First-principles data

DFT-PBEsol gives cubic ordered Ga0.25Al0.75As in P-43m an average volume per atom of 23 A^3/atom.
hybrid DFT (HSE06) gives tetragonal CaMn2Si2N in I4/mmm (remark: not the ground state) a calculated bandgap of 0.0 eV.
optB88-vdW predicts that NbRu2 in I4/mmm has a density of states within about 0.2 eV of the Fermi energy of 0.872 states/eV per atom and a mean Fermi speed of 4.183 10⁵ m/s.
DFT-PBEsol gives AgNi2Cu3 in P6/mmm a density of states within about 0.2 eV of the Fermi energy of 0.656 states/eV per atom, a Hill shear modulus of 66.89 GPa, a VRH Young's modulus of 175.4 GPa, a stiffness matrix element C11 of 253.2 GPa, a stiffness matrix element C12 of 116.2 GPa and a stiffness matrix element C13 of 90.61 GPa.
hybrid DFT (HSE06) predicts that orthorhombic Ta4Nb2V in Cmmm has a calculated bandgap of 0.0 eV.
DFT-PBEsol predicts that AlInN2 in P-4m2 (+2% uniaxial strain along [100]) (remark: doubtful) has a static dielectric constant κ of 11.
DFT-PBEsol predicts that tetragonal CdSn4Se5 in I4/m has a stiffness matrix element C44 of 14.65 GPa, a ν (Hill average) of 0.304, a vL (polycrystal) of 3.734 km/s, a transverse elastic wave velocity in the polycrystal of 1.982 km/s and an elastic-constant Debye temperature TD of 223.6 K.
DFT (r2SCAN) predicts that SrAg2O2 in I41/amd (remark: doubtful: two programs disagree under PBEsol) has a lowest zone-center optical phonon frequency (negative if imaginary) of 33.20 cm⁻¹.